Computed values

amorphous InGaZnO4 of low density (5.53 g/cm³), Ga atom (bonded to 5 O; 3.34 Å from the defect) at an O vacancy holding two H (charge 0; as two H on metals; the missing O was bonded to 1 In and 2 Ga; nearest metals Ga at 1.6 Å, In at 2.2 Å, Ga at 2.5 Å, Zn at 2.9 Å and Ga at 3.6 Å) | r²SCAN (remark: such values missed their lab check; a learned potential made the glass) | C_Q (e²qQ/h) of ⁷¹Ga 20.1 MHz | asymmetry ηQ of the quadrupole coupling tensor 0.89